Simulation summary

Formula	Space group	Case	Theory	Remark	Surface energy γ [J m-2]
In2AsSb	Pmc21	(110) surface, 3.9 Å film	PET-OMAD-S+D3(BJ) (machine-learned potential)	-	0.59
(100)-oriented LaRhSb₂ surface	P4/nmm	13.1 Å thick film	HSE06	doubtful: it includes the strain energy of another functional's geometry	0.78
(100)-oriented Au₂CaSi₂ surface	I4/mmm	10.8 Å thick film	PBEsol	-	1.05
(001)-oriented Br₄FeTl surface	Pnna	15.2 Å thick film	SevenNet-0 (machine-learned potential)	not the ground state	0.02
(100)-oriented AgBiIn surface	Immm	8.3 Å thick film	LDA	-	0.85
(010)-oriented Al₃InSb₄ surface	Cm	4.4 Å thick film	LDA	doubtful: it includes the strain energy of another functional's geometry	0.58
(112̄0)-oriented BInP₂ surface	P3m1	3.6 Å thick film	HSE06	doubtful: it includes the strain energy of another functional's geometry	0.04
(101)-oriented BaCaPb surface	P4/nmm	13.3 Å thick film	WC	doubtful: it includes the strain energy of another functional's geometry	0.78
Cu2ZnSiS3Te	Cm	(010) surface, 3.8 Å film	PET-OMAD-S+D3(BJ) (machine-learned potential)	-	0.81
(101̄0)-oriented Cu₄Ge₂Ti₃ surface	P6̄2m	21.2 Å thick film	PBEsol	-	2.16
ScInO	R-3m	(10-11) surface, 11.8 Å film	MACE-MPA-0 (machine-learned potential)	-	0.66
(001)-oriented Co₄Ge₆Mg surface	I4̄2m	8.6 Å thick film	r2SCAN	-	1.47
(110)-oriented Ru₃Ti₅ surface	P4/mmm	8.6 Å thick film	PBEsol	-	2.45
(010)-oriented BrMnSbSe₂ surface	Pnma	7.9 Å thick film	LDA	not the ground state; doubtful: it includes the strain energy of another functional's geometry	0.54
(100)-oriented CuF₃Tl surface	I4/mcm	8.9 Å thick film	LDA	doubtful: it includes the strain energy of another functional's geometry	0.44
(100)-oriented Au₅SrZn surface	I4̄m2	7.1 Å thick film	PET-MAD-S 1.6 (machine-learned potential)	-	0.89
(001)-oriented Cu₅Pt₂ surface	C2/c	10.2 Å thick film	PBEsol	-	2.22
InGaBi2	I-42d	(110) surface, 6.9 Å film	LDA	doubtful: it includes the strain energy of another functional's geometry	0.48
(110)-oriented Al₂LaSc surface	P4/mmm	12.5 Å thick film	HSE06	doubtful: it includes the strain energy of another functional's geometry	1.10
Al2SiTe	I-42d	(110) surface, 6.3 Å film	HSE06	-	0.74
ScCu2Al	Fm-3m	(110) surface, 6.5 Å film	r2SCAN	-	1.60
(112̄0)-oriented NiRhRu₄ surface	P3m1	6.7 Å thick film	HISS	doubtful: it includes the strain energy of another functional's geometry	3.31
(010)-oriented Cd₂Mg₂S₃Se surface	Cm	10.3 Å thick film	LDA	doubtful: it includes the strain energy of another functional's geometry	0.55
(111)-oriented HoTl₃ surface	Pm3̄m	8.1 Å thick film	PBEsol	-	0.61
(110)-oriented AuPd₄Sn surface	C2/m	10.7 Å thick film	HSE06	doubtful: it includes the strain energy of another functional's geometry	1.38
(100)-oriented Al₂LaSc₂ surface	P4/mbm	8.5 Å thick film	r2SCAN	-	1.42
(001)-oriented GeSc₂ surface	P4/nmm	7.4 Å thick film	vdW-DF3-opt2	doubtful: it includes the strain energy of another functional's geometry	1.08
(001)-oriented Br₆K₂Os surface	C2/m	5.9 Å thick film	r2SCAN	-	0.08
(110)-oriented F₆PdTl₂ surface	Fm3̄m	12.1 Å thick film	PBEsol	-	0.11
(110)-oriented FeMn₂Ni₂Pd surface	P4mm	5.8 Å thick film	r2SCAN+rVV10	doubtful: it includes the strain energy of another functional's geometry	2.18
(101)-oriented Ruddlesden-Popper Fe₂O₆Sr₃ surface	I4/mmm	11.2 Å thick film	AM05	not the ground state; doubtful: it includes the strain energy of another functional's geometry	0.87
(001)-oriented Ag₅AuY₆ surface	P2/m	22.8 Å thick film	r2SCAN	-	1.11